Simulation summary

With r2SCAN, we obtain for SrNi4Ga2 intermetallic in I4/mcm a volume-normalised absorption cross-section of a small spherical particle in water over 400–700 nm of 23 μm²/μm³ and a volume-normalised absorption cross-section of a small spherical particle in water over 700–1350 nm of 5.8 μm²/μm³.

With r2SCAN, we obtain for HfZrTa4 in F-43m a volume-normalised absorption cross-section of a small spherical particle in water over 400–700 nm of 9.4 μm²/μm³ and a volume-normalised absorption cross-section of a small spherical particle in water over 700–1350 nm of 5.2 μm²/μm³.

Calculations on Sc4NiGe8 (scandium nickel germanide) in Pmm2 with r2SCAN yield a volume-normalised absorption cross-section of a small spherical particle in water over 400–700 nm of 13 μm²/μm³ and a volume-normalised absorption cross-section of a small spherical particle in water over 700–1350 nm of 5.4 μm²/μm³.

Calculations on Zr6Bi2Te (zirconium bismuth telluride) in Amm2 with r2SCAN yield a volume-normalised absorption cross-section of a small spherical particle in water over 400–700 nm of 16 μm²/μm³ and a volume-normalised absorption cross-section of a small spherical particle in water over 700–1350 nm of 4.3 μm²/μm³.

With r2SCAN, we obtain for Rh2ZnGa intermetallic in Fm-3m a volume-normalised absorption cross-section of a small spherical particle in water over 400–700 nm of 17 μm²/μm³ and a volume-normalised absorption cross-section of a small spherical particle in water over 700–1350 nm of 7.9 μm²/μm³.

With r2SCAN, we obtain for Ta2Cr3Si (tantalum chromium silicide) in P6_3/mmc a volume-normalised absorption cross-section of a small spherical particle in water over 400–700 nm of 10 μm²/μm³ and a volume-normalised absorption cross-section of a small spherical particle in water over 700–1350 nm of 2.9 μm²/μm³.

Calculations on BaAu2 intermetallic in P6/mmm with r2SCAN yield a volume-normalised absorption cross-section of a small spherical particle in water over 400–700 nm of 22 μm²/μm³ and a volume-normalised absorption cross-section of a small spherical particle in water over 700–1350 nm of 11 μm²/μm³.

With r2SCAN+rVV10, we obtain for SrCaNiZn in R3m a volume-normalised absorption cross-section of a small spherical particle in water over 400–700 nm of 34 μm²/μm³ and a volume-normalised absorption cross-section of a small spherical particle in water over 700–1350 nm of 8.5 μm²/μm³.

With r2SCAN, we obtain for LaScPd5Si2 in P4/mmm a volume-normalised absorption cross-section of a small spherical particle in water over 400–700 nm of 18 μm²/μm³ and a volume-normalised absorption cross-section of a small spherical particle in water over 700–1350 nm of 4.4 μm²/μm³.

Calculations on LaRuGeSi2 in I4mm with r2SCAN yield a volume-normalised absorption cross-section of a small spherical particle in water over 400–700 nm of 14 μm²/μm³ and a volume-normalised absorption cross-section of a small spherical particle in water over 700–1350 nm of 4.8 μm²/μm³.

Calculations on Nb2PdPt intermetallic in Cmmm with r2SCAN yield a volume-normalised absorption cross-section of a small spherical particle in water over 400–700 nm of 14 μm²/μm³ and a volume-normalised absorption cross-section of a small spherical particle in water over 700–1350 nm of 3.8 μm²/μm³.

With r2SCAN+rVV10, we obtain for AgSb3 in R-3m a volume-normalised absorption cross-section of a small spherical particle in water over 400–700 nm of 6.2 μm²/μm³ and a volume-normalised absorption cross-section of a small spherical particle in water over 700–1350 nm of 2.2 μm²/μm³.